{"formula": "ferroelectric orthorhombic hafnia", "case": "magnesium at the hafnium position paired with hydrogen at an interstitial site, charge 0, spin 1/2, about C1 symmetry, nucleus: O with 3 Hf at 2.02 to 2.21 Å, 2.6 Å from the atom with the most spin", "xc": "HSE06 hybrid DFT", "remark": "this charge is never the stable one; the electron may be partly the host's own", "¹⁷O A-tensor eigenvalue of smallest magnitude [MHz]": -1.27, "principal component of A(¹⁷O) with the second-largest magnitude [MHz]": -1.48, "¹⁷O principal hyperfine coupling constant (largest in magnitude) [MHz]": -35.8, "core-polarization contribution to the ¹⁷O isotropic hyperfine coupling constant [MHz]": 9.56}